{"compound": "S1 Se1 W1", "system": "2D sheet, +1.5% biaxial strain in its plane", "method": "DFT-PBEsol", "E(ε) − E(0) [meV per atom]": 6.601, "average in-plane stress (tensile positive) [N/m]": 2.384}